First-principles data

Task: estimate the r2SCAN result for EuBi2O4I in P4/mmm, tetragonal.
Answer: NN Bi–O separation 2.24 Å, NN Eu–O separation 2.43 Å and NN Bi–I separation 3.65 Å

Task: estimate the r2SCAN result for BaGaF5 in P212121, orthorhombic.
Answer: NN Ga–F separation 1.85 Å and NN Ba–F separation 2.65 Å